First-principles data

## Ba$_{3}$SrAu$_{4}$ in No. 229, neutral strontium self-interstitial, 32-atom cell
HSE12s results
N(E) within ~0.4 eV of E$_{F}$: 0.648 states/eV per atom

## TlHClBr in No. 8, (010)-oriented surface, 15.0 Å film
HLE17 results
E$_{vac}$ − E$_{VBM}$: 7.35 eV

## CsCaMnCl$_{6}$ in No. 5, (100)-oriented surface, 3.5 Å film
DFT (r2SCAN) results
maximum spin magnetic moment on a single atom: 3.614 μ_B

## SrH$_{2}$S$_{2}$ in No. 164, two-dimensional structure, 2 layers
rVV10 results
theoretical direct gap E$_{g}$,dir: 3.545 eV

## CaCuBN in P4/nmm
hybrid DFT (HSE06) results
N(E) within ~0.4 eV of E$_{F}$: 0.216 states/eV per atom

## InGa$_{6}$As$_{7}$ in No. 119, antimony replacing arsenic (site 4 of 4), 1 in 35
DFT (r2SCAN) results
lattice constant a: 4.054 Å
cell length c: 40.33 Å
average distance from the impurity site to the 4 nearest atoms: 2.670 Å
atomic volume change ΔΩ/Ω$_{0}$: 0.685 %

## B2 IrAl in No. 221, lead replacing iridium, 1 in 16
SCAN results
N(E) within ~0.4 eV of E$_{F}$: 0.326 states/eV per atom

## Sr$_{2}$Cu$_{4}$Ga$_{3}$Sn in No. 115, palladium replacing copper (site 3 of 3), 25% Pd
PBEsol+SOC results
N(E) within ~0.4 eV of E$_{F}$: 0.472 states/eV per atom

## ilmenite-type CaSnO$_{3}$, bismuth replacing tin, 1 in 8
DFT (r2SCAN) results
lattice constant a: 5.547 Å
cell length c: 15.29 Å
average distance from the impurity site to the 6 nearest atoms: 2.240 Å
atomic volume change ΔΩ/Ω$_{0}$: 1.601 %

## ScPtNiSn in No. 216, (110)-oriented surface, 4.5 Å film
hybrid DFT (HSE06) results
remark: doubtful: it includes the strain energy of another functional's geometry
γ$_{surf}$: 1.21 J/m2

## HgZn$_{5}$S$_{3}$Se$_{3}$ in No. 6, neutral vacancy on the selenium sublattice (site 2 of 3), 24-atom cell, from the pure elements
PET-MAD-S 1.6 (machine-learned potential) results
defect formation enthalpy ΔH$_{f}$: 3.97 eV

## Hg$_{5}$Se$_{3}$Te$_{2}$ in No. 8
DFT (r2SCAN) results
theoretical energy of the lowest unoccupied state relative to the highest occupied state: 0.000 eV